DFT results

At the r²SCAN+D3(BJ) level, the bismuth iridium niobium sulfide BiIr2NbS8 [No. 31] ((001) biaxial strain, ε = +1%) shows a lattice parameter along the a axis of 3.606 Å, a cell parameter along the b axis of 12.17 Å, a cell length c of 11.37 Å, a calculated density of 6.275 g/cc, a mean NN distance of 2.419 Å and a shortest center-to-vertex distance in the S coordination polyhedron of 2.310 Å. At the SevenNet-0 (machine-learned potential) level, CuNi3Al4 [P4/mmm] shows a softest optical mode frequency at q = 0 (negative if unstable) of 56.32 cm-1.